crystal & symmetry & theory & real dielectric function ε$_{1}$(633 nm) & imaginary permittivity ε″ at 633 nm \\
\hline
La2RuP & Amm2 & DFT-r2SCAN & 1.8 & 22 \\
Ba2AuAl2 & C2/c & DFT-r2SCAN & -0.11 & 16 \\
In2CrF4 & I4/mmm & r2SCAN+U & 2.9 & 0.86 \\
Ti$_{2}$WSn & P4/mmm & DFT-r2SCAN & 3.5 & 28 \\